r2SCAN on a learned potential's paths predicts that Mg migration by the vacancy mechanism in MgHfO3 (R3c) (charge: 2, path: the easiest) has a migration barrier of 2.92 eV.